With DFT (LDA), we obtain for LuAl3 (10-10) in No. 194 (10.5 Å film) an electronic DOS in a window of about ±0.2 eV centered on the Fermi energy of 0.436 states/eV per atom.
With DFT-PBEsol, we obtain for the (100) surface of CaAg in Cmcm (6.1 Å film) an electronic DOS in a window of about ±0.2 eV centered on the Fermi energy of 0.675 states/eV per atom.
With DFT-PBEsol, we obtain for L10 NiPt (110) (11.4 Å film) an electronic DOS in a window of about ±0.2 eV centered on the Fermi energy of 1.497 states/eV per atom, a DOS spin polarization near EF of -55.92 % and a maximum local spin moment of 0.819 μ_B.
Calculations on PdCoOSe (11-20) in No. 160 (7.9 Å film) with DFT-PBE yield an electronic DOS in a window of about ±0.2 eV centered on the Fermi energy of 0.740 states/eV per atom.
With optB88-vdW, we obtain for the (110) surface of MgLaAuAl in F-43m (10.2 Å film) an electronic DOS in a window of about ±0.2 eV centered on the Fermi energy of 0.719 states/eV per atom.
With DFT (LDA), we obtain for dinickel germanide (Ni2Ge) in No. 194 an electronic DOS in a window of about ±0.2 eV centered on the Fermi energy of 0.598 states/eV per atom.
Calculations on RuPb2 (100) in No. 136 (13.5 Å film) with PW91 (remark: doubtful) yield an electronic DOS in a window of about ±0.2 eV centered on the Fermi energy of 0.454 states/eV per atom.
With DFT-PBEsol, we obtain for gamma′-TaCo3 (remark: doubtful) an electronic DOS in a window of about ±0.2 eV centered on the Fermi energy of 0.913 states/eV per atom.
Calculations on a (111) slab of silver (Ag) in No. 225 (12.0 Å film) with revPBE yield an electronic DOS in a window of about ±0.2 eV centered on the Fermi energy of 0.285 states/eV per atom.
With DFT-PBE, we obtain for Ca2Au2Pb (100) in No. 127 (7.8 Å film) (remark: doubtful) an electronic DOS in a window of about ±0.2 eV centered on the Fermi energy of 0.593 states/eV per atom.
Calculations on MnFePdNi (110) in No. 25 (8.5 Å film) with DFT (LDA) yield an electronic DOS in a window of about ±0.2 eV centered on the Fermi energy of 0.888 states/eV per atom, a DOS spin polarization near EF of -54.78 % and a maximum local spin moment of 3.794 μ_B.
Calculations on a (11-20) slab of strontium subnitride (Sr2N) in No. 166 (3.9 Å film) with DFT-PBE (remark: doubtful) yield an electronic DOS in a window of about ±0.2 eV centered on the Fermi energy of 0.383 states/eV per atom.
Calculations on CuAl7 (110) in No. 47 (6.8 Å film) with DFT-PBEsol (remark: doubtful) yield an electronic DOS in a window of about ±0.2 eV centered on the Fermi energy of 0.367 states/eV per atom.
Calculations on Fe2PtPd in No. 47 with DFT-PBEsol yield an electronic DOS in a window of about ±0.2 eV centered on the Fermi energy of 0.635 states/eV per atom, a mean carrier speed at the Fermi energy of 4.479 10⁵ m/s, a DOS spin polarization near EF of -47.03 % and a maximum local spin moment of 2.939 μ_B.
With DFT-r2SCAN, we obtain for Nb2AsP in No. 44 (remark: doubtful) an electronic DOS in a window of about ±0.2 eV centered on the Fermi energy of 0.153 states/eV per atom and a mean carrier speed at the Fermi energy of 3.329 10⁵ m/s.
With DFT-PBE, we obtain for the (11-20) surface of ZrWN2 in P-6m2 (3.6 Å film) an electronic DOS in a window of about ±0.2 eV centered on the Fermi energy of 0.530 states/eV per atom.
Calculations on Ni2GeSi (010) in No. 26 (5.7 Å film) with DFT-r2SCAN yield an electronic DOS in a window of about ±0.2 eV centered on the Fermi energy of 0.601 states/eV per atom.
Calculations on TaV2Nb3N6 (10-10) in No. 189 (4.3 Å film) with MS2 yield an electronic DOS in a window of about ±0.2 eV centered on the Fermi energy of 0.789 states/eV per atom.
Calculations on FeB-type TiSi in Pnma with DFT-PBE yield an electronic DOS in a window of about ±0.2 eV centered on the Fermi energy of 0.299 states/eV per atom.
With DFT-PBE, we obtain for orthorhombic platinum silicide (010) in No. 62 (7.3 Å film) an electronic DOS in a window of about ±0.2 eV centered on the Fermi energy of 0.382 states/eV per atom.
Calculations on a slab cut parallel to the (11-20) plane of molybdenum monocarbide (MoC) (about 7 Å thick) with DFT (LDA) yield an electronic DOS in a window of about ±0.2 eV centered on the Fermi energy of 0.476 states/eV per atom.
With DFT-PBE, we obtain for NbPSe (100) in No. 71 (3.4 Å film) an electronic DOS in a window of about ±0.2 eV centered on the Fermi energy of 0.830 states/eV per atom.
With revPBE, we obtain for eta2-AlCu (100) in No. 12 (6.0 Å film) an electronic DOS in a window of about ±0.2 eV centered on the Fermi energy of 0.433 states/eV per atom.
Calculations on TiTaAl4 (010) in No. 38 (3.9 Å film) with r2SCAN+SOC yield an electronic DOS in a window of about ±0.2 eV centered on the Fermi energy of 0.543 states/eV per atom.